Simulation summary

At the derived from AMSET without the carriers' screening of phonons (r2SCAN's bands fitted to HSE06's, with spin-orbit coupling), and from the phonons' Boltzmann equation (r2SCAN+rVV10) level, stannite Cu2HgSiTe4 in I-42m (temperature: 300) shows a peak figure of merit with holes at 300 K for the calculated lattice of 0.15. According to derived from AMSET without the carriers' screening of phonons (r2SCAN's bands fitted to HSE06's, with spin-orbit coupling), and from the phonons' Boltzmann equation (r2SCAN+rVV10), Ag2CdSiTe3S in Cm, #8 has a peak figure of merit with holes at 300 K for the calculated lattice of 0.30. According to derived from AMSET without the carriers' screening of phonons (r2SCAN's bands fitted to HSE06's, with spin-orbit coupling), and from the phonons' Boltzmann equation (r2SCAN+rVV10), KAg3Sn4Ge3Si3As12 in P1, #1 has a peak figure of merit with holes at 300 K for the calculated lattice of 0.51. According to derived from AMSET without the carriers' screening of phonons (r2SCAN's bands fitted to HSE06's, with spin-orbit coupling), and from the phonons' Boltzmann equation (r2SCAN+rVV10), AgHg2AlTe4 in I-42m (temperature: 300, bands: hse06, carriers: holes, doping: 19) has a peak figure of merit with holes at 300 K for the calculated lattice of 0.28. At the derived from AMSET without the carriers' screening of phonons (r2SCAN's bands fitted to HSE06's, with spin-orbit coupling), and from the phonons' Boltzmann equation (r2SCAN) level, Ag2CdSnTe4 in I-4, #82 (temperature: 300) shows a peak figure of merit with holes at 300 K for the calculated lattice of 0.20. According to derived from AMSET without the carriers' screening of phonons (r2SCAN's bands fitted to HSE06's, with spin-orbit coupling), and from the phonons' Boltzmann equation (r2SCAN+rVV10), MgCdSb4 in F222 (temperature: 300) has a peak figure of merit with holes at 300 K for the calculated lattice of 0.37. According to derived from AMSET without the carriers' screening of phonons (r2SCAN's bands fitted to HSE06's, with spin-orbit coupling), and from the phonons' Boltzmann equation (r2SCAN+rVV10), GaAl3Sb4 in P-43m has a peak figure of merit with holes at 300 K for the calculated lattice of 0.01.